DFT results

At the r²SCAN+rVV10 level, a C atom (bonded to 2 C and O, and to Ta of the surface) of intact adsorbed hexafluoroacetylacetone (enol) on uncovered, distorted (100) face of TaN in its cubic phase (adsorbate coverage of 0.65 per nm²) (remark: the thin slab distorts; the surface is metastable, as it has a lower form) shows a shortest C–C bond length of 1.48 Å, a maximum C–C bond length of 1.51 Å, a bond length d(C-O) of 1.49 Å, a C–Ta(surf) bond length of 2.34 Å and a height above the topmost non-hydrogen atom of the adsorbate-free surface of 1.5 Å.